Calculated properties

| Crystal | Symmetry | System | Theory | Average O–Si bond length (2 bonds of the defect O, 64-site supercell, single k-point) [Å] | Total spin moment m$_{spin}$ [μB] |
|---|---|---|---|---|---|
| diamond cubic Si | Fd-3m | Au on Si's site next to interstitial O, charge 0, Cs symmetry | r2SCAN | 1.630 | 1 |